amorphous InGaZnO4, O atom (bonded to 2 In and 1 Zn; 3.00 Å from the defect) at interstitial H (charge -1; as a hydroxyl; nearest metals Zn at 2.4 Å, Zn at 2.4 Å, Zn at 2.5 Å, In at 2.7 Å and Ga at 2.8 Å)
functional: HSE06 on r2SCAN geometries
remark: such values missed their lab check; a learned potential made the glass; metals trap two of the electrons, and in HSE06 such forms are almost never as stable as charge +1; includes a lasting rearrangement of the glass
quadrupole coupling C_Q of ¹⁷O: 5.11 MHz